Computed values

tetragonal In3Rh4Ta (P4/mmm, tetragonal)
functional: r2SCAN
states at the Fermi level per eV per atom of its element (Ta 5d): 1.55
states at the Fermi level per eV per atom of its element (Rh 4d): 0.48
states at the Fermi level per eV per atom of its element (In 5s): 0.027
states at the Fermi level per eV per atom of its element (In 5p): 0.15

YbRuB4 (Pbam)
functional: r2SCAN
states at the Fermi level per eV per atom of its element (Yb 5d): 0.11
states at the Fermi level per eV per atom of its element (Yb 4f): 1.80
states at the Fermi level per eV per atom of its element (Ru 4d): 0.58
states at the Fermi level per eV per atom of its element (B 2p): 0.091

Au2SbTe2 (P-3m1)
functional: r2SCAN+rVV10
states at the Fermi level per eV per atom of its element (Au 5d): 0.15
states at the Fermi level per eV per atom of its element (Sb 5s): 0.036
states at the Fermi level per eV per atom of its element (Sb 5p): 0.45
states at the Fermi level per eV per atom of its element (Te 5s): 0.009
states at the Fermi level per eV per atom of its element (Te 5p): 0.85

cubic AlIrCoTi (F-43m, cubic)
functional: r2SCAN
states at the Fermi level per eV per atom of its element (Ti 3d): 0.38
states at the Fermi level per eV per atom of its element (Co 3d): 0.26
states at the Fermi level per eV per atom of its element (Ir 5d): 0.19
states at the Fermi level per eV per atom of its element (Al 3p): 0.18

orthorhombic Zn8PdNi2 (Cmmm, orthorhombic)
functional: r2SCAN
states at the Fermi level per eV per atom of its element (Ni 3d): 0.64
states at the Fermi level per eV per atom of its element (Pd 4d): 0.12
states at the Fermi level per eV per atom of its element (Zn 3d): 0.008

tetragonal Cu8CaSb4 (I4/m, tetragonal)
functional: r2SCAN
states at the Fermi level per eV per atom of its element (Ca 3d): 0.18
states at the Fermi level per eV per atom of its element (Cu 3d): 0.11
states at the Fermi level per eV per atom of its element (Sb 5s): 0.024
states at the Fermi level per eV per atom of its element (Sb 5p): 0.51

Na3MnCr2Se6 (C2/m)
functional: r2SCAN
states at the Fermi level per eV per atom of its element (Mn 3d): 0.73
states at the Fermi level per eV per atom of its element (Cr 3d): 0.13
states at the Fermi level per eV per atom of its element (Se 4p): 0.36

triclinic Ag17Cu3 (P1, triclinic)
functional: r2SCAN
states at the Fermi level per eV per atom of its element (Cu 3d): 0.081
states at the Fermi level per eV per atom of its element (Ag 4d): 0.037

Pt2RhIn (I4/mmm)
functional: r2SCAN
states at the Fermi level per eV per atom of its element (Pt 5d): 0.52
states at the Fermi level per eV per atom of its element (Rh 4d): 1.36
states at the Fermi level per eV per atom of its element (In 5s): 0.086
states at the Fermi level per eV per atom of its element (In 5p): 0.20

orthorhombic MnLa2BaN4 (Cmcm, orthorhombic)
functional: r2SCAN
states at the Fermi level per eV per atom of its element (Ba 5d): 0.038
states at the Fermi level per eV per atom of its element (La 5d): 0.089
states at the Fermi level per eV per atom of its element (La 4f): 0.022
states at the Fermi level per eV per atom of its element (Mn 3d): 0.29
states at the Fermi level per eV per atom of its element (N 2p): 0.090

tetragonal Sn3Ni12Mo (P4/mmm, tetragonal)
functional: r2SCAN
states at the Fermi level per eV per atom of its element (Mo 4d): 1.82
states at the Fermi level per eV per atom of its element (Ni 3d): 0.52
states at the Fermi level per eV per atom of its element (Sn 5s): 0.014
states at the Fermi level per eV per atom of its element (Sn 5p): 0.29

tetragonal La2SrGeN (P4/mmm, tetragonal)
functional: r2SCAN+rVV10
states at the Fermi level per eV per atom of its element (Sr 4d): 0.32
states at the Fermi level per eV per atom of its element (La 5d): 0.72
states at the Fermi level per eV per atom of its element (La 4f): 0.080
states at the Fermi level per eV per atom of its element (Ge 4s): 0.008
states at the Fermi level per eV per atom of its element (Ge 4p): 0.12
states at the Fermi level per eV per atom of its element (N 2p): 0.031